zinc-blende GaSb (space group F-43m); LAK; calculated direct band gap: 0.158 eV [experiment: band gap = 0.73 eV (zinc blende, 300 K, direct)]